Ca5Ga in P4/mmm, (110) surface, 10.6 Å film by vdW-DF3-opt2 => work function 3.03 eV
(1 0 0)-oriented Co3Pt surface in I4/mmm, film 7.2 angstroms in thickness by HSEsol (remark: doubtful: the cells may be in different spin or electronic states, so their differences needn't come from the stated change) => work function 4.55 eV
(1 0 0)-oriented zirconium monosulfide surface in P4/nmm, film 12.5 angstroms in thickness by HSE06 => work function 3.18 eV
Sc2MoGa5 in I4mm, (100) surface, 15.3 Å film by vdW-DF-C09 => work function 4.27 eV
(1 0 1)-oriented NbW5Mo4 surface in P4/mmm, film 12.4 angstroms in thickness by HSE06 => work function 3.87 eV
tin sesquiselenide in P-3m1, ultrathin sheet, 2-layer stack by HSE12s => work function 5.06 eV
(1 0 0)-oriented CaScTaIr2 surface in I-4m2, film 6.5 angstroms in thickness by LDA => work function 4.02 eV
MnFe2PdNi2, thin film exposing the (110) face, ~7 Å thick by HSE06 => work function 4.32 eV
MoReS4 in Pc, ultrathin sheet, number of layers: 1 by optB88-vdW => work function 4.60 eV
(1 0 0)-oriented Co2Ni surface in I4/mmm, film 3.7 angstroms in thickness by PBEsol => work function 4.50 eV
Mn5Ga6 in Immm, (001) surface, 5.9 Å film by HSE12 => work function 4.20 eV
Mn2Pd3 in I4/mmm, (001) surface, 15.5 Å film by r²SCAN+rVV10 (remark: not the ground state) => work function 4.66 eV
(1 0 0)-oriented Au2Al surface in Pnma, film 6.8 angstroms in thickness by HSE06 => work function 4.49 eV
(1 1 0)-oriented Pd2Au2Cu surface in C2/m, film 7.1 angstroms in thickness by PBEsol => work function 4.98 eV
(1 1 0)-oriented Au4Ag3Al surface in P4/mmm, film 8.4 angstroms in thickness by optB88-vdW => work function 4.92 eV
(1 0 1)-oriented Hf3Zn2In surface in P4/mmm, film 11.7 angstroms in thickness by HSEsol => work function 4.05 eV
(11-20)-oriented Ba2Rh2Zn surface in R-3m, film 6.7 angstroms in thickness by LDA => work function 1.68 eV
orthorhombic CoSe2 in Pnnm, (010) surface, 14.3 Å film by r²SCAN => work function 5.24 eV
MgZrPtAg in F-43m, (110) surface, 9.3 Å film by mBEEF => work function 4.03 eV
CaZn2GaSi, (100) film, about 8 Å thick (on the ordered crystal's own axes), with Ba for the outermost Ca by HSE06 => work function 3.35 eV
CoAuSn4, thin film exposing the (10-10) face, ~8 Å thick ({211} of the parent cubic lattice), outermost Sn replaced by Sb by optB86b-vdW (remark: doubtful: a label or description may not fit the structure that was computed) => work function 4.54 eV
(1 0 0)-oriented In3BiSe surface in P2_1/m, film 6.5 angstroms in thickness by HSE12 => work function 4.25 eV
LaMn2GeSi in I4mm, (100) surface, 6.0 Å film by HSE06 (remark: doubtful) => work function 3.30 eV
Ti2NbZn3 in P4/mmm, (110) surface, 4.0 Å film by r²SCAN => work function 3.91 eV
ZrReS4 in C2/m, ultrathin sheet, 3-layer stack by r²SCAN => work function 5.92 eV
YScZnIn in F-43m, (110) surface, 5.0 Å film by MS1 => work function 3.43 eV
(1 0 0)-oriented ZrCoCu2 surface in I4/mmm, film 3.6 angstroms in thickness by PBEsol => work function 3.75 eV
(1 1 0)-oriented Mg2ScZn surface in P4mm, film 4.4 angstroms in thickness by LDA => work function 3.60 eV
LaC8 in P6/mmm, (10-10) surface, 8.6 Å film by LDA => work function 2.19 eV
(3 1 1)-oriented dinickel boride surface in Fm-3m, film 8.7 angstroms in thickness by LDA => work function 4.89 eV
(0 0 1)-oriented Ta2W surface in Cmcm, film 9.2 angstroms in thickness by r²SCAN => work function 4.92 eV
PtSbSe in Pmn21, (010) surface, 20.7 Å film by BEEF-vdW => work function 4.50 eV